Computed values

formula, space group, theory, result
AgBa2Sb, Fm-3m, r2SCAN+rVV10, net spin moment 0.00 μB/atom
Al2Li2MoRe, P4/nmm, DFT-r2SCAN, cell volume per atom 16.3 Å³ per atom
O6PdTeTi, P312, DFT-r2SCAN, theoretical density 5.93 g/cm^3; ΔE vs. competing phases 60 meV per atom; energy of cohesion 4.72 eV atom⁻¹
BaGeMgSe4, Ama2, r2SCAN+rVV10, net spin moment 0.00 μB/atom
Cl3MnPZn2, Pmm2, DFT-r2SCAN, site magnetic moment (max.) 3.58 Bohr magnetons; μ_0M_s 0.00 T; energetic preference for ferromagnetism over the lowest-lying alternative ordering -413 meV per magnetic atom
AlFe3O6, R3, r2SCAN+U, cell volume per atom 9.7 Å³ per atom
AsBeNa, P4/nmm, DFT-PBE, net spin moment 0.00 μB/atom
MoTi, Pm-3m, r2SCAN+rVV10, net spin moment 0.00 μB/atom